Calculated properties

gaseous La(iPrCp) (name: (isopropylcyclopentadienyl)lanthanum) was studied in binary-encounter-Bethe (BEB) theory on Hartree-Fock orbitals with an ωB97M-V threshold (remark: not checked against measurements; its ionization threshold is unsure; Hartree-Fock's electronic state may differ from DFT's; a ground state's spin is unsure; spin-contaminated), where its electron-impact ionization rate coefficient (Maxwellian electrons, kT = 2 eV) equals 8.8e-15 m³/s, its electron-impact ionization rate coefficient (Maxwellian electrons, kT = 3 eV) equals 2.8e-14 m³/s, its electron-impact ionization rate coefficient (Maxwellian electrons, kT = 5 eV) equals 8.6e-14 m³/s and its electron-impact ionization rate coefficient (Maxwellian electrons, kT = 10 eV) equals 2.6e-13 m³/s. Within ωB97M-V//ωB97X-D3(BJ), the gas-phase dissociative ionization e⁻ + SiMe3(OH) → SiMe2(OH) + CH3⁺ + 2 e⁻ (remark: not checked against measurements) is found to have a thermochemical threshold energy at 0 K of 13.79 eV. Within r2SCAN, Ni-terminated fluorite NiSi2(100) with a flat, clean surface (primitive surface cell) is found to have a relaxation of the top interlayer spacing (negative if it contracts) of -16.5 %. Within r2SCAN+rVV10, a loss peak (mostly the O-H stretch of hydrogen-bonded OH bonded to two Hf) in the infrared difference spectrum (after less before, reacting groups only, field normal to the surface, 20 cm-1 line width) of the step O-H* + MoO2Cl2 → O-MoO2Cl* + HCl on hydroxylated monoclinic HfO2(-111) with terminal and bridging OH densities of 2.3 and 2.3 nm⁻² respectively (1.3 nm² per periodic cell) (remark: not checked against measurements; the product may have lower forms) is found to have an infrared intensity lost (per cell, as that of one line of the same height) of 75 km/mol. An In atom (neighbours O at 2.11, 2.12, 2.12, 2.17 and 2.21 Å; nearest metal Zn at 3.13 Å; 4.8 Å from the defect) at an O vacancy (charge +1; the missing O was bonded to 1 In, 1 Ga and 2 Zn; nearest metals Ga at 1.9 Å, In at 2.2 Å, Zn at 2.4 Å, Zn at 2.6 Å and Ga at 3.4 Å) in amorphous InGaZnO4 (cooled at 270 K/ps) was studied in LAK on r2SCAN geometries (remark: a learned potential made the glass; this form is never the stable one in HSE06), where its net s spin on the atom (in its PAW sphere) equals 0.001 electrons, its net p spin on the atom (in its PAW sphere) equals 0.001 electrons and its net d spin on the atom (in its PAW sphere) equals 0.001 electrons. An Al atom (bonded to 3 O at 1.78 to 1.88 Å and 1 N at 1.89 Å; 3.5 Å from the defect's centre; 0.9 Å into the amorphous Al2O3 from the interface at the N face (000-1) of Al0.25Ga0.75N) at an O vacancy (charge +2; 2.9 Å into the amorphous Al2O3 from the interface at the N face (000-1) of Al0.25Ga0.75N) in a stack of Al0.25Ga0.75N(0001)–Al2O3 interface structure was studied in PBEsol ΔSCF on HSE06 geometries (remark: atoms' shifts narrowly missed their lab check; one small model of the interface; the glass has partly ordered; includes a wider rearrangement of the stack; atoms move off their sites; the frozen core made Al's shifts 12% off in test molecules), where its core-level Al 2p binding-energy shift (relative to the same atom without the defect) equals 1.46 eV, its initial-state part of the Al 2p shift (relative to the same atom without the defect) equals 1.50 eV and its final-state (screening) part of the Al 2p shift (relative to the same atom without the defect) equals -0.04 eV. A recoiling N atom in Si3N4 (β-Si3N4 structure, on a threefold axis, bonded to 3 Si, 182-atom cell at 0 K, kicked along [-0.81 1 -0.19 -0.42], 18° from pointing at a bonded neighbour, on a line that passes 0.6 Å from the Si atom 1.6 Å ahead, one trajectory after a recoil of 32.6 eV) was studied in r2SCAN molecular dynamics, where its distance of the struck atom from its site (at 26.92 fs) equals 2.20 Å, its distance of the struck atom from its site (at 38.41 fs) equals 2.79 Å, its distance of the struck atom from its site (at 57.92 fs) equals 3.31 Å, its distance of the struck atom from its site (at 87.71 fs) equals 3.20 Å, its distance of the struck atom from its site (at 130.21 fs) equals 2.80 Å and its distance of the struck atom from its site (at 197.01 fs) equals 3.36 Å. Within B2GP-PLYP-D3(BJ)//ωB97X-D3(BJ), the gas-phase ion-pair formation e⁻ + ZrCp(NMe2)2 → ZrCp(NMe2)⁺ (rearranged) + NMe2⁻ + e⁻ (remark: not checked against measurements) is found to have a thermochemical threshold energy at 0 K of 8.64 eV.